Formula; Symmetry; System; Functional; Remark; Result
one O atom on free-standing graphene with a six-atom hole (one ring); -; -; r2SCAN+rVV10; "barely checked against measurements; a lower site may be missing"; "atomic binding energy at the strongest binding site (free-atom reference, exothermic positive) 7.00 eV; adsorption energy vs ½ O2 at the lowest-energy site -4.20 eV; lowest-energy-site energy relative to adsorption on the pristine layer -5.21 eV"
Ir; Fm-3m; Cu-N pair (Cu on Ir's site and interstitial N), 108-site supercell, 3.20 Å apart, sharing 2 host neighbours, N beside 4 Ir; r²SCAN; not checked against measurements; binding energy Eb (positive values indicate an attractive interaction) 0.090 eV
Ru; P63/mmc; C-H pair (interstitial C and interstitial H), 96-site supercell, 4.26 Å apart, sharing no host neighbours, C beside 6 Ru, H beside 6 Ru; r²SCAN; not checked against measurements; binding energy Eb (positive values indicate an attractive interaction) 0.013 eV
molybdenum; Im-3m; pair of substitutional chlorine (replacing molybdenum) and interstitial hydrogen atoms, 108-site supercell, 2.89 Å apart, sharing no host neighbours, H beside 4 Mo; RPBE on rescaled r2SCAN geometries; not checked against measurements; binding energy Eb (positive values indicate an attractive interaction) 0.295 eV
Cu; Fm-3m; Ni-H pair (Ni on Cu's site and interstitial H), 108-site supercell, 3.14 Å apart, sharing 3 host neighbours, H beside 6 Cu; r²SCAN; not checked against measurements; binding energy Eb (positive values indicate an attractive interaction) -0.026 eV
one Pd atom on free-standing monolayer 1H-MoS2 with one S vacancy in the upper face, at 6% biaxial tension; -; -; r2SCAN+rVV10; this method missed its lab check; "E_sheet + E_free atom − E_sheet+atom at the most stable site 4.77 eV; relative energy of the permeation transition state (reference: isolated atom) -2.75 eV; energy at the most stable site relative to bulk Pd -0.33 eV; ΔETS for passing through the sheet (ref. bulk Pd) 1.69 eV; most favorable site energy, adatom on the perfect sheet as reference -1.77 eV; relative energy of the pass-through transition state (zero: adatom on pristine sheet) 0.25 eV"
one Se atom on free-standing monolayer h-BN with an O-substituted single B vacancy (its 3 rim atoms replaced by O); -; -; HSE06-D3(BJ) on r2SCAN+rVV10 geometries; barely checked against measurements; "atomic binding energy at the strongest binding site (free-atom reference, exothermic positive) 0.52 eV; lowest-energy-site energy relative to adsorption on the pristine layer -0.04 eV"
cobalt; Fm-3m; pair of substitutional copper (replacing cobalt) and interstitial oxygen atoms, 108-site supercell, 3.95 Å apart, sharing 1 host neighbour, O beside 6 Co; RPBE on rescaled r2SCAN geometries; not checked against measurements; binding energy Eb (positive values indicate an attractive interaction) -0.027 eV
one F atom on free-standing monolayer h-BN with a four-atom hole (one N and its three neighbours); -; -; r2SCAN+rVV10; "barely checked against measurements; a lower site may be missing"; "atomic binding energy at the strongest binding site (free-atom reference, exothermic positive) 3.62 eV; adsorption energy vs ½ F2 at the lowest-energy site -2.78 eV; lowest-energy-site energy relative to adsorption on the pristine layer -1.99 eV"
one Ga atom on free-standing monolayer 1H-MoTe2 with two Te vacancies, one in each face and as close as they can be; -; -; r2SCAN+rVV10; "this method missed its lab check; at its deepest site the atom has taken the place of one Mo, which it pushed off"; "E_sheet + E_free atom − E_sheet+atom at the most stable site 3.06 eV; energy at the most stable site relative to bulk Ga -0.03 eV; most favorable site energy, adatom on the perfect sheet as reference -1.67 eV"
one Pb atom on free-standing monolayer h-BN with a four-atom hole (one N and its three neighbours) whose 6 rim atoms each carry one H; -; -; r2SCAN+rVV10; this method missed its lab check; "E_sheet + E_free atom − E_sheet+atom at the most stable site 0.67 eV; relative energy of the permeation transition state (reference: isolated atom) 1.30 eV; energy at the most stable site relative to bulk Pb 2.43 eV; ΔETS for passing through the sheet (ref. bulk Pb) 4.40 eV; most favorable site energy, adatom on the perfect sheet as reference -0.14 eV; relative energy of the pass-through transition state (zero: adatom on pristine sheet) 1.83 eV"
ruthenium aluminide; Pm-3m; N-O interstitial pair, CsCl type structure, 108-site supercell, 2.42 Å apart, sharing 1 host neighbour, N beside 2 Al and 4 Ru, O beside 2 Al and 2 Ru; PBEsol on rescaled r2SCAN geometries; "not checked against measurements; the interaction reaches far, so further shells and periodic images may matter"; binding energy Eb (positive values indicate an attractive interaction) -0.436 eV
In adatom on free-standing 1H-phase MoS2 monolayer under 6% biaxial tension with a top-face and a bottom-face S vacancy placed as close as possible; -; -; r2SCAN+rVV10; this method missed its lab check; "E_sheet + E_free atom − E_sheet+atom at the most stable site 3.64 eV; energy at the most stable site relative to bulk In -0.99 eV; most favorable site energy, adatom on the perfect sheet as reference -1.33 eV"
one Ta atom on free-standing monolayer 1H-MoS2 with one S vacancy in the upper face, at 6% biaxial tension; -; -; HSE06+rVV10 on r2SCAN+rVV10 geometries; the same calculation in r2SCAN+rVV10 missed its lab check; "E_sheet + E_free atom − E_sheet+atom at the most stable site 7.47 eV; relative energy of the permeation transition state (reference: isolated atom) -6.21 eV; most favorable site energy, adatom on the perfect sheet as reference -0.92 eV; relative energy of the pass-through transition state (zero: adatom on pristine sheet) 0.33 eV"
nickel monosilicide; Pnma; Pt-C complex (substitutional Pt and off-center substitutional C on two Ni sites), MnP type structure, 96-site supercell, 3.40 Å apart, on lattice sites 3.85 Å apart, sharing 2 host neighbours, C beside 4 Si and 1 Ni; RPBE on rescaled r2SCAN geometries; "not checked against measurements; may include binding to the vacancy beside C; the interaction reaches far, so further shells and periodic images may matter"; binding energy Eb (positive values indicate an attractive interaction) 0.097 eV
single Sn atom on freestanding 1T-HfSe2 monolayer with two Se vacancies at nearest sites on opposite faces; -; -; RPBE on r2SCAN+rVV10 geometries; "the same calculation in r2SCAN+rVV10 missed its lab check; may not be converged; the empty opening is metastable"; "E_sheet + E_free atom − E_sheet+atom at the most stable site 2.44 eV; relative energy of the permeation transition state (reference: isolated atom) -2.13 eV; most favorable site energy, adatom on the perfect sheet as reference -0.82 eV; relative energy of the pass-through transition state (zero: adatom on pristine sheet) -0.51 eV"